Calculated properties

Task: estimate the DFT-r2SCAN result for PtHfO4 (No. 10).
Answer: cell volume per atom 11.6 Å3/atom

Q: What does Boltzmann equation in PET-MAD, on a structure that the potential relaxed and DFT didn't give for InNbMoTe4 (No. 57) (temperature: 300)?
A: The average κ_L at room temperature (MLIP, BTE) is 1.64 W/m-K, the lattice contribution to the thermal conductivity at room temperature, maximum over all directions (Boltzmann transport, machine-learnt potential) is 2.47 W/m-K, the MLIP-BTE phonon thermal conductivity at room temperature, minimised over all directions is 0.37 W/m-K, the lattice thermal conductivity anisotropy ratio κ_max/κ_min at room temperature (BTE, machine-learned potential) is 6.64, the isotopically pure mean κ_L at room temperature (MLIP, BTE) is 1.68 W/m-K and the average phonon broadening relative to mode frequency at room temperature from the BTE with a machine-learning force field is 1.53 %.

Task: estimate the r²SCAN+rVV10 result for BaBiF (P4/nmm).
Answer: net magnetic moment μ 0.00 μ_B/atom

Task: estimate the DFT-HSE06 result for Ni11Ge2O16 (P-1) (temperature: 300).
Answer: 4ph share of the total scattering rate of heat-carrying phonons at room temperature (HSE06 phonon BTE) 2.7 % and phonon MFP at 50% of cumulative κ_L at room temperature from the HSE06 Boltzmann transport equation 76.4 nm

Q: What does DFT-r2SCAN give for YGeSiH4BrF2 (No. 10)?
A: The net magnetic moment μ is 0.00 μ_B/atom.

Task: estimate the r²SCANh result for K2AgAuS2 (No. 12).
Answer: static ε_r 5.9

Q: What does r²SCAN+rVV10 give for InPSe2S2 (No. 5)?
A: The theoretical band-gap energy is 2.10 eV.

Q: What does DFT-r2SCAN give for LiTi2O4 (No. 44)?
A: The ρ is 3.98 g/cm3, the E_compound − E_competing phases is 37 meV/atom and the density of states at the Fermi energy is 0.20 per eV per atom.